Calculated properties

With HSE06, we obtain for a (0001) film of MnAu3 (thickness ~9 Å, Pt replacing the outermost Au atoms) (remark: doubtful) a mean density of states in a window of roughly ±0.2 eV centred on EF of 0.315 states/eV per atom and a spin polarization near the Fermi level of 9.67 %.
With PBEsol, we obtain for AlGaBi2O8 (space group Immm) a formation enthalpy of -1.54 eV per atom.
With r²SCAN, we obtain for a (010) film of MnFe6Al5 (about 12 Å thick ({110} on the underlying cubic axes), with Sn for the outermost Al) (remark: doubtful) a workfunction of 4.21 eV.
With HSE06, we obtain for FrK2Ag2AuBi2 (space group C2/m) a mass per unit volume of 6.670 g/cm3, an average nearest-neighbour interatomic distance of 3.178 Å, a unit cell dimension a of 11.27 Å, a unit-cell parameter b of 6.381 Å, a lattice parameter c of 8.750 Å and a lattice angle β of the conventional cell of 116.4 °.
With PET-MAD-S 1.6 (machine-learned potential), we obtain for Ta8Nb2MoW (space group I4/mmm) a formation enthalpy of -0.06 eV per atom.
With r²SCAN, we obtain for a (110) film of BaPdGa (about 10 Å thick (on the ordered crystal's own axes), with La for the outermost Ba) a mean density of states in a window of roughly ±0.2 eV centred on EF of 0.681 states/eV per atom.
Calculations on the Sr2HgGe (110) surface (space group Fm-3m) (5.5 Å thick film) with HSEsol+SOC yield an ionization energy of 2.94 eV.
Calculations on chlorine incorporated on the sulfur sublattice (Cl_S) in Cu2GaAlS2Se2 (space group C2) (dopant: Cl, 12.5%) with optPBE-vdW yield a M_tot per cell of 0.924 μB and a maximum spin magnetic moment on a single atom of 0.258 μB.
Calculations on a neutral tantalum-on-hafnium antisite defect (Ta_Hf) in HfTaSe3Te (space group P3m1) (24-atom simulation cell, with respect to the elemental phases) with r²SCAN (remark: doubtful: it includes the strain energy of another functional's geometry) yield a formation enthalpy of 2.02 eV.
Calculations on the Mg2TiAu3 (101) surface (space group P4/mmm) (12.1 Å thick film) with HSE06 yield a mean density of states in a window of roughly ±0.2 eV centred on EF of 0.398 states/eV per atom, a spin polarization near the Fermi level of 5.36 % and a maximum spin magnetic moment on a single atom of 1.258 μB.
With HSE06, we obtain for a neutral oxygen vacancy (V_O) (site 1 of 8) in Na2Te3Mo3O16 (space group C2) (24-atom simulation cell, with respect to the elemental phases) a formation enthalpy of 2.85 eV.
With PET-OMat-S (machine-learned potential), we obtain for a neutral titanium vacancy (V_Ti) in a sheet of ordered Zr0.25Ti0.75Se2 (36-atom simulation cell, with respect to the elemental phases) a formation enthalpy of 5.45 eV.